Calculations on a (111) slab of ordered Mg2Si0.25Sn0.75 (~12 Å thick) with DFT (PBEsol) yield a conduction band minimum below the vacuum level of 3.2 eV.
With HSE06+D3, we obtain for a 2D sheet of InSiTe3 (C2/m) (2-layer slab) a conduction band minimum below the vacuum level of 4.3 eV.